crystal	space group	case	functional	result
Hf2Nb3C2N3	C2/m	-	PET-OMAD-S (machine-learned potential)	lowest zone-center optical phonon frequency (negative if imaginary) 101.4 cm⁻¹
AuBi$_{2}$F$_{12}$	P$\bar{1}$	-	HISS+SOC	calculated bandgap energy 0.0 eV
GaAlPSb	P3m1	-	CAM-B3LYP	calculated largest eigenvalue gap in the neighborhood of the Fermi level 2.575 eV; calculated electronic gap between occupied and empty levels 2.575 eV
TiV2WN2	Imm2	(100) surface, 3.9 Å film	SCAN+rVV10	D(E) averaged from about 0.2 eV below to about 0.2 eV above E$_{F}$ 0.555 states/eV per atom